Formula  Symmetry  Method  Result
Se6 Sn3 Te1  P21/m  r²SCAN+rVV10  nearest neighbours (Sn–Se) 2.62 Å; nearest neighbours (Te–Se) 2.63 Å
Al5 Cr1 La1  P4/mmm  r2SCAN  mean Bader basin volume (La) 21.9 Å³; mean Bader basin volume (Cr) 19.4 Å³; mean Bader basin volume (Al) 20.0 Å³